Simulation summary

Mg2PN3 (Cmc21), +2.4% biaxial strain in the (100) plane, other dimensions held; DD-r2SCANH; calculated smallest direct gap 6.635 eV
triclinic KHCO3 (potassium bicarbonate) (P-1); r²SCAN (remark: doubtful); hole mass (harmonic mean over directions) 3.352 m_e